gallium phosphide, Te-vacancy pair (Te_P–V_Ga), minimum-energy configuration at every charge state
functional: DD-r2SCAN
remark: not checked against measurements
relaxation volume ΔV_rel of the -1 charge state, Fermi energy at the valence band edge: 1.6 Å^3
defect relaxation volume in charge state -1 at EF = E_CBM: 4.5 Å^3
biaxial strain coefficient of the defect formation energy ((001) plane, tensile positive), lowest value over all orientations, charge state -1, Fermi energy at the valence-band edge: -13 meV/%
largest (most positive) strain derivative of the formation energy among defect orientations, (001) biaxial tension, charge state -1, Fermi level at the valence band maximum: -10 meV/%
strain derivative of the defect formation energy for uniaxial stress along [110] (tensile strain positive), charge state -1, EF at the VBM, minimum over defect orientations: -37 meV/%
maximum strain derivative of the defect formation energy over orientations, uniaxial tension along [110], charge state -1, Fermi level at the VBM: 25 meV/%

reaction Al(N(CH3)2)(dmap)* → Al(N(CH3)2)* + dmap* on Al/Cu-terminated η2-CuAl(001) (axes b < c < a), dmap: 1-dimethylamino-2-propoxide
functional: harmonic transition-state theory on rev-vdW-DF2
remark: this method missed its lab check on barriers
log10(kf/s⁻¹) at 200 °C: -5.0
log10(kf/s⁻¹) at 300 °C: -1.6
log10(kf/s⁻¹) at 400 °C: 0.8
log10 of the reverse rate constant in s⁻¹ at 300 °C, per site at unit coverages: 1.3

amorphous form of AlF3, reaction Al* + 3 F* + CO(g) → Al vacancy + AlF3(CO)(g) at a top Al atom (originally bonded to 5 F), simulation cell with a 1.39 nm² cross-section parallel to the surface
functional: RPBE//r2SCAN+rVV10
remark: not checked against measurements; one site of one small amorphous model
overall reaction energy per atom removed: 1.92 eV

gaseous BMe2(NHtBu), name: (tert-butylamino)dimethylborane
functional: binary-encounter-Bethe (BEB) theory on G0W0 levels//ωB97X-D3(BJ)
remark: not checked against measurements
ionization rate constant Kiz for Maxwellian electrons at Te = 2 eV: 3.9e-16 m³/s
ionization rate constant Kiz for Maxwellian electrons at Te = 3 eV: 3.7e-15 m³/s
ionization rate constant Kiz for Maxwellian electrons at Te = 5 eV: 2.7e-14 m³/s
ionization rate constant Kiz for Maxwellian electrons at Te = 10 eV: 1.5e-13 m³/s

a-SiO2 with 1.4 free OH/nm², one impact of a neutral 5 eV F atom, normal impact, in-plane distance from the aim point 0.34 Å for O (depth 0.6 Å) and 1.46 Å for Si (depth 1.2 Å), sample at 0 K, depths referenced to the topmost host atom, negative outward
functional: r2SCAN molecular dynamics
remark: the total energy wasn't well conserved; one trajectory, not a mean; a learned potential made the glass
instantaneous slab kinetic energy (t = 1.3 fs): 0.00 eV
instantaneous slab kinetic energy (t = 10 fs): 0.01 eV
instantaneous slab kinetic energy (t = 18.7 fs): 0.10 eV
instantaneous slab kinetic energy (t = 24.5 fs): 1.63 eV
instantaneous slab kinetic energy (t = 41.7 fs): 2.42 eV
instantaneous slab kinetic energy (t = 59.7 fs): 2.24 eV

monoclinic zirconia, Al-Ge pair (Al_Zr–Ge_Zr), charge 0, spin 1/2, about C1 symmetry, nucleus: Al with 6 O at 1.88 to 2.01 Å, part of the defect, 1.93 Å from the atom with the most spin
functional: r2SCAN on HSE06 geometries
remark: a lower, rearranged state exists
e²qQ/h of ²⁷Al: 3.57 MHz
local spin population from Voronoi analysis: -0.007 electrons

Si dangling bond (backed by two Si and one O) with added OH near the interface of SiO2 on Si0.75Ge0.25(001) strained to Si, depth in Si0.75Ge0.25 = 0.8 Å, relative to interface 2
functional: r2SCAN meta-GGA
remark: one site in one model; shallow levels aren't counted; a lower structure may be missing
stable charge state q for EF anywhere in the Si0.75Ge0.25 band gap: 0.00 e

beta-silicon nitride, substitutional Tc impurity at the Si site, charge +2, spin 1/2, about Cs symmetry, nucleus: Si with 4 N at 1.71 to 1.78 Å, 3.02 Å from the atom with the most spin, mean of 2 alike
functional: HSE06 hybrid DFT
remark: the isotropic part lacks core polarization
smallest-magnitude principal value of the ²⁹Si hyperfine tensor: -14.0 MHz
middle principal silicon-29 HFC value by magnitude: -14.3 MHz
²⁹Si principal hyperfine coupling constant of largest magnitude: -20.4 MHz

interstitial C atom beneath the Ti(0001) surface, 1.9 C atoms/nm², lowest-energy site within 2.15 Å below the surface
functional: r2SCAN+rVV10 on rescaled rev-vdW-DF2 geometries
remark: the same calculation in rev-vdW-DF2 missed its lab check on pure metals; magnetic, but relaxed without spin
reaction energy for CH4(g) → C(absorbed) + 2 H2(g) (negative if exothermic): -0.41 eV
ΔE relative to on-surface C: -0.74 eV

O vacancy with added H near the amorphous HfO2/amorphous Al2O3 interface, 0.9 Å deep in a-HfO2, measured from interface 1
functional: HSE06 hybrid DFT
remark: one site in one model; a nearby site is lower; a lower state of another sort isn't counted; includes a wider rearrangement of the stack; not checked against measurements
energy released on binding a free H atom, with the defect in charge state +1 both before and after: 3.89 eV

gas-phase dissociation SbH(NEtMe)2 → Sb(NEtMe)2 + H
functional: r2SCAN-D4//ωB97X-D3(BJ)
remark: not checked against measurements
bond cleavage energy at 0 K: 2.59 eV

pristine Mo(110), ordered monolayer of the thiol C11H25NS (R-SH → RS* + ½ H2, R = 11-aminoundecyl), grafting density 3.58 molecules/nm², 1 per simulation cell
functional: rev-vdW-DF2
remark: this kind of calculation missed its lab check; such changes were mostly too negative
change in work function after coating (Δφ): -2.39 eV

amorphous Ta2O5, reaction Ta-O + CH3OH → Ta-OCH3 + H-O of one molecule with one Ta-O bond, at one 1.9 Å bond picked for a low transition state, with the attacked Ta bonded to 6 O, and the leaving O to 2 Ta at an angle of 130° to the bond
functional: PBE0-D3(BJ) on r2SCAN+rVV10 geometries
remark: a learned potential made the glass
calculated band gap Eg at Γ of the pristine host (no molecule present): 5.48 eV
calculated supercell band gap at Γ with the unreacted molecule nearby: 5.49 eV

Pca2₁ ZrO2 with La on 6.25% and Nb on 6.25% of the cation sites, ε = -2% (biaxial), (001) film, Zr28La2Nb2O64 SQS supercell, uniform P reversal along the tetragonal-mediated path
functional: r2SCAN+rVV10
remark: this method missed its lab check; real films switch at far lower fields
homogeneous-switching coercive field from the path's steepest slope, forward: 7.6 MV/cm
Ec,int from the path's maximum slope, backward direction: 7.9 MV/cm

RuCl4 adsorbed on Ru(0001) precovered with 5.9 CH3 per nm², 1.02 nm² cell
functional: optB88-vdW//rev-vdW-DF2
remark: the same calculation in rev-vdW-DF2 missed its lab check on clean surfaces
surface binding energy of the adsorbate, Eb (negative if bound): -4.41 eV

clean TiO2(110) (rutile), etch step *TiCl + HCl(g) → *TiCl-Cl + H (on 1 O) (HCl splitting its H-Cl bond; once the site has reacted with 1 HCl), simulation cell with a 1.15 nm² cross-section parallel to the surface
functional: HSE06-D3(BJ)//r2SCAN+rVV10
remark: not checked against measurements; sensitive to the slab's thickness
adsorption energy of the unreacted molecule (negative = exothermic): -0.70 eV

amorphous indium gallium zinc oxide with an atomic ratio of In:Ga:Zn = 3:1:1, O atom (bonded to 2 In and 2 Ga; to 2 In and 1 Ga without the defect; 3.81 Å from the defect) at interstitial H (charge -1; as a hydroxyl; nearest metals In at 2.4 Å, In at 2.7 Å, In at 2.7 Å, In at 3.0 Å and Ga at 3.2 Å)
functional: r2SCAN meta-GGA
remark: such values missed their lab check; a learned potential made the glass; the structure isn't a minimum in HSE06; it may ionize in a larger cell; metals trap two of the electrons, and in HSE06 such forms are almost never as stable as charge +1
¹⁷O quadrupolar coupling constant C_Q: 2.42 MHz
electric-field-gradient (EFG) asymmetry η: 0.54

indium phosphide, N-O pair (N_P–O_P), charge 0, spin 1/2, about Cs symmetry, nucleus: In with 4 P at 2.56 Å, 4.25 Å from the atom with the most spin, mean of 2 alike
functional: PBEsol on HSE06 geometries
local spin population from Voronoi analysis: 0.014 electrons

the reaction CH2CH* + O* → C2H2* + OH* on Ir(100)
functional: RPBE//rev-vdW-DF2
remark: not checked against measurements
ΔEr (each adsorbed species calculated separately): -0.81 eV

bare m-HfO2(001) surface, F atom (bonded to W, and to 2 Hf of the surface; one of 2 alike) of intact adsorbed WF6, θ = 0.95 nm⁻²
functional: HSE06 ΔSCF on r2SCAN+rVV10 geometries
remark: not checked against measurements; the surface is metastable, as it has a lower form; at best metastable, as a reacted form is lower; a bond of the surface opens
chemical shift ΔEb of the fluorine 1s binding energy relative to fluorine bonded to tungsten in WF6 vapour: -1.48 eV

antipolar orthorhombic Hf0.5Zr0.5O2 (Pbca) with 3.12% of the cations replaced by Sc and 1.56% of the anions by H, σ = 0, single SQS configuration, Zr16Hf15ScO63H
functional: r2SCAN+rVV10
ECN of O: 3.5
mean bond length of oxygen atoms: 2.138 angstrom
ECN of H: 2.9
mean bond length of hydrogen atoms: 2.180 angstrom

HfO2 with the monoclinic P21/c structure and dual cation substitution by Al (9.38%) and P (9.38%), σ = 0, single SQS configuration, Hf26Al3P3O64
functional: GGA-PBEsol
mean static k value at fixed strain: 17.6
lowest eigenvalue of the clamped static dielectric tensor: 14.9
middle eigenvalue of the static dielectric tensor at fixed strain: 16.8
largest principal static εr at constant strain: 21.0

rhombohedral LaAlO3 [R-3c], interstitial Ni
functional: r2SCAN with HSE06 band edges
remark: a lower state may be missing; such peaks were too low in GaN
photoluminescence peak energy for radiative recombination of a conduction-band electron with the defect in charge state +2: 1.57 eV

CH3CH(ads) → CH3(ads) + CH(ads) on Al/Cu-terminated θ CuAl2(101)
functional: harmonic transition-state theory on RPBE//rev-vdW-DF2
remark: the surface itself rearranges
log10(kf/s⁻¹) at 200 °C: -4.5
log10(kf/s⁻¹) at 300 °C: -1.5
log10(kf/s⁻¹) at 400 °C: 0.6
log10 of the reverse rate constant in s⁻¹ at 300 °C, per site at unit coverages: -0.3

Pca2₁ HfO2 with Al on 12.5% and W on 6.25% of the cation sites, σ = 0, single SQS configuration, Hf26Al4W2O64
functional: r2SCAN+rVV10
mean static k value at fixed strain: 24.6
static k value along the long a-axis at fixed strain: 18.8
static dielectric constant along b at fixed strain: 27.6
static relative permittivity εr along the polar c-axis at constant strain: 27.3

hydrolytic cleavage of the indium–oxygen bond of the In2O3 model compound In(OH)F(H2O)-OIn(OH)2(H2O) by H2O in an aqueous medium, hydrolytic cleavage in neat water with 3 additional explicit waters
functional: r2SCAN-D4/SMD//B3LYP-D4
remark: this method missed its lab check; the change with temperature is unreliable; the metal has fewer neighbors than in many solids, so may react far more easily than its film; the metal may hold too few waters; ωB97M-V's barriers on metals are below measured ones; forms with a further bridge, which can be much lower, were left out
common logarithm of the transition-state theory (TST) rate per bond per second in pure water at 80 °C: 7.8
common logarithm of the transition-state theory (TST) rate per bond per second in pure water at 160 °C: 8.6

aluminum nitride, substitutional Ni impurity at the Al site, charge -2, spin 1/2, about Cs symmetry, nucleus: N with 4 Al at 1.88 to 1.90 Å, 3.18 Å from the atom with the most spin
functional: r2SCAN on HSE06 geometries
¹⁴N nuclear quadrupole coupling constant: -0.07 MHz
local spin population from Voronoi analysis: 0.009 electrons

amorphous In-Zn oxide (In:Zn = 1:2), O atom (bonded to 4 Zn; 1.80 Å from the defect) at interstitial H (charge -1; as a hydroxyl; nearest metals Zn at 2.2 Å, Zn at 2.2 Å, Zn at 2.6 Å, In at 2.7 Å and In at 2.9 Å)
functional: r2SCAN meta-GGA
remark: such values missed their lab check; a learned potential made the glass; it may ionize in a larger cell; metals trap two of the electrons, and in HSE06 such forms are almost never as stable as charge +1; the sign means little, as η is near 1
¹⁷O quadrupolar coupling constant C_Q: -3.01 MHz
electric-field-gradient (EFG) asymmetry η: 0.99

amorphous In-Zn-O with In:Zn = 2:1, O atom (neighbours Zn at 2.07 Å (which has 4 O), Zn at 2.07 Å (4 O), In at 2.10 Å (5 O), In at 2.11 Å (6 O)), quenched, defect-free, sample ID 2, 1 eV broadening applied, energy calibrant: measured ZnO peak
functional: LAK with a full core hole on r2SCAN geometries
remark: such values missed their lab check; a learned potential made the glass
photon energy at which the O K-edge absorption cross section first reaches 0.25 Mb: 531.17 eV
intensity-weighted mean energy of the O K-edge absorption (528–548 eV): 538.68 eV
O K-edge NEXAFS peak position (1st of 5): 533.0 eV
O K-edge NEXAFS peak energy (2nd peak out of 5): 534.8 eV
O K-edge absorption peak energy (3rd of 5 peaks): 537.1 eV
4th peak energy in O K-XANES (of 5 peaks): 539.0 eV

H loss from SiH3Cl* to form SiH2Cl* and H* on the Si-terminated (111) facet of C54-type TiSi2 already bearing 15.4 F adatoms per nm², 1.36 nm² of surface per periodic cell
functional: rev-vdW-DF2
remark: this method missed its lab check on clean surfaces' barriers; the surface itself rearranges; the layer rearranges into a lower form than its reference; the layer has a lower arrangement that the search missed; the barrier may be too high, as the path starts above the reactants' lowest state; counts from the reactant's rearranged layer; the top may be too high, as its layer is in a higher form than the reactant's; may include a further rebuilding of the surface
ETS − EIS, with the adsorbed reactant as initial state: 2.23 eV

amorphous In-Zn oxide (In:Zn = 1:3), O atom (bonded to 1 In and 3 Zn at 1.98 to 2.12 Å), defect-free, quenched sample 7
functional: r2SCAN with semicore states
remark: such values missed their lab check; a learned potential made the glass
¹⁷O quadrupolar coupling constant C_Q: 2.88 MHz

cubic yttrium oxide [Ia-3, No. 206], substitutional Ti impurity at the Y site, charge +2, spin 1/2, on the Y site with 6 O at a mean 2.28 Å, about C1 symmetry, nucleus: O with 1 Ti at 1.96 Å and 3 Y at 2.39 to 2.53 Å, 2.94 Å from the atom with the most spin
functional: PBEsol on HSE06 geometries
a_iso(¹⁷O): -2.51 MHz
uniaxial hyperfine constant b of the oxygen-17 nucleus (A∥ = a + 2b): -8.85 MHz
oxygen-17 quadrupole coupling constant (QCC): -0.63 MHz
local spin population from Voronoi analysis: 0.058 electrons